Calculated properties

Formula, Space group, Functional, Calculated excess of the least direct gap over the band gap in LAK [eV]
NbSCl, R3m, LAK, 0.02